Simulation summary

Within r2SCAN molecular dynamics, one impact of a neutral 25 eV Cl atom on F-Si(100)(2×1) with one Si-F bond on each dimer atom (θ = 0°, impact point 0.1 Å from the uppermost Si atom, impact parameter 0.59 Å to an F at +1.5 Å and 0.10 Å to an Si at 0 Å relative to the top, Ts = 0 K, depth positive below the highest host atom, negative above) (remark: one trajectory, not a mean) is found to have a potential energy change at 34.1 fs of 1.06 eV, a potential energy change at 44.4 fs of 3.24 eV, a potential energy change at 140.9 fs of 16.47 eV, a potential energy change at 251.8 fs of 10.41 eV, a potential energy change at 338 fs of 9.79 eV and a potential energy change at 456.8 fs of 7.78 eV.
The recoil ejection of Hf from the surface of initially bare monoclinic HfO2(-111), then modified (added HF: 0.8 per nm²) (kick along the outward normal to the Hf atom, which has 6 Hf-O and 1 Hf-F bonds to the surface and lies 1.71 Å below the highest atom, 1.31 nm² cell at 0 K, one trajectory after a recoil of 25.3 eV) was studied in r2SCAN molecular dynamics, where its potential energy change at 113.43 fs equals 14.44 eV, its potential energy change at 146.25 fs equals 16.35 eV, its potential energy change at 177.22 fs equals 16.50 eV, its potential energy change at 206.95 fs equals 16.08 eV and its potential energy change at 241.94 fs equals 18.55 eV.